According to HSE06, Nb3V2Cr [Cmmm, #65] (remark: doubtful: the cell and its end members may not have kept one structure) has a mixing energy relative to V5Cr and Nb5Cr in the Cmmm structure of 24.58 meV atom⁻¹.